DFT results

The reaction Hf-N + H2 → Hf-H + H-N of one molecule with one Hf-N bond in a-Hf2Si2O5N2 (at one 2.22 Å bond picked as typical, with the attacked Hf bonded to 3 O and 4 N, and the leaving N to 4 Hf at angles of 94°, 112° and 113° to the bond, with the molecule beside it, before it reacts) was studied in r²SCAN+rVV10 (remark: a learned potential made the glass), where its r(Hf_attacked–N_leaving) equals 2.22 angstrom, its distance between the attacked Hf and the attacking H of the molecule equals 6.17 angstrom, its distance between the molecule's attacking and transferred hydrogen atoms equals 0.76 angstrom and its distance between the leaving N and the transferred H equals 6.93 angstrom.